Calculated properties

formula & space group & system & functional & result \\
\hline
Mn$_{4}$HgGaC$_{2}$ & P-6m2, #187 & collinear AFM, moments changing sign from one (11-20) plane to the next & DFT (PBEsol) & cell volume per atom 11.6 Å^3/atom \\
Hf$_{2}$MoCd & P4/mmm, #123 & - & r2SCAN meta-GGA & elastic stiffness coefficient c$_{13}$ 92.70 GPa; elastic stiffness coefficient c$_{33}$ 143.0 GPa; elastic stiffness coefficient c$_{44}$ 51.38 GPa; Poisson's ratio from the Hill-averaged bulk and shear moduli 0.320; longitudinal wave velocity of the polycrystalline aggregate 4.014 km s⁻¹; polycrystalline transverse sound velocity 2.066 km s⁻¹ \\